Computed values

rev-vdW-DF2//r²SCAN+rVV10 gives In(NMe2)3 adsorbed on α-cristobalite SiO2(101) with 4.9 single silanols per nm² (coverage 0.61 per nm², reacted: InC6H20N3 (with H2 from the surface, on O)) (remark: the same calculation in r2SCAN+rVV10 missed its lab check; counts from the monomer, though the vapour can be largely dimers) a reactive adsorption energy from the gas (negative if exothermic) of -3.40 eV. ωB97M-V//r²SCAN+rVV10 gives InMe3 adsorbed on Si(100)-(2×1), with one H on each dimer atom (coverage 0.85 per nm², reacted: split into InCH3 (on Si) and 2 × CH3 (on Si), 2 In-C bonds opened) (remark: not checked against measurements; other products may be lower) a reactive adsorption energy from the gas (negative if exothermic) of -1.59 eV. RPBE-D3//r²SCAN+rVV10 gives Hf(NEt2)4 adsorbed on hydroxylated monoclinic HfO2(-111), with 2.3 terminal OH and 2.3 bridging OH per nm² (coverage 0.57 per nm², reacted: HfC16H41N4 (with H from the surface, on O)) (remark: not checked against measurements; other products may be lower) a reactive adsorption energy from the gas (negative if exothermic) of -2.07 eV.